Crystal, Case, Method, Remark, Result
Si dangling bond backed by two Si and one Ge near the interface of the HfO2/SiO2 stack on Si0.5Ge0.5(001) strained to Si, "0.6 Å into the Si0.5Ge0.5 from interface 4, the lower (001) face of Si0.5Ge0.5 against SiO2, total charge +1, reaction: Si-H + H in a bond of the channel → bare Si + H2", DFT-r2SCAN, one path at one site in one model; a lower spin state wasn't relaxed; the same calculation in HSE06 missed its lab check, "relative IS energy (reference: neutral dangling bond alone + H2 gas + hole at Ev of Si0.5Ge0.5) 0.44 eV; transition state energy (ETS) with respect to the isolated neutral DB, gaseous H2 and a hole at the Si0.5Ge0.5 valence band edge 1.17 eV; E_final − [E(isolated DB⁰) + E(H2, gas) + E(h⁺ at Si0.5Ge0.5 VBM)] 0.65 eV"
near-interface Si dangling bond with two Si and one Ge back-bonds at SiO2 on Si-strained Si0.5Ge0.5(001), "0.8 Å into the Si0.5Ge0.5 from interface 2, total charge +1, reaction: Si-H + H in a bond of the channel → bare Si + H2", DFT-HSE06, one path at one site in one model; the H2 is bound to the site; the reactants have a lower arrangement; this method missed its lab check, relative IS energy (reference: neutral dangling bond alone + H2 gas + hole at Ev of Si0.5Ge0.5) 0.11 eV